DFT results

Formula & Symmetry & System & Theory & Calculated minimum direct band gap [eV] \\
\hline
AlPS3Se & P1 & +0.8% biaxial strain in the (001) plane & PBEsol0 & 3.897 \\